Simulation summary

Task: estimate the DD-PBE0 on HSE06 geometries result for an interstitial Ti atom in monoclinic HfO2 in P2_1/c (charge +3, spin 1/2, about C1 symmetry, nucleus: Hf with 7 O at 2.02 to 2.27 Å and 1 Ti at 2.69 Å, 2.69 Å from the atom with the most spin) (remark: hardly checked against measurements for such a metal; the isotropic part lacks core polarization).
Answer: isotropic ¹⁷⁷Hf hyperfine coupling a -4.39 MHz and axial ¹⁷⁷Hf hyperfine coupling b (A∥ = a + 2b) 2.57 MHz